Calculated properties

DFT-HSE06 predicts that K substituting for Na (KNa) in Na₂AgP (Cmcm, #63) (1 in 16) has a calculated largest spacing between adjacent energy levels near the Fermi level of 1.274 eV and a calculated energy separation between the highest filled and lowest empty states of 1.274 eV.

DFT-r2SCAN predicts that the neutral P vacancy (VP) (site 2 of 2) in β-KP₂SbSe₆ (40-atom cell) (remark: doubtful) has a calculated largest spacing between adjacent energy levels near the Fermi level of 0.818 eV.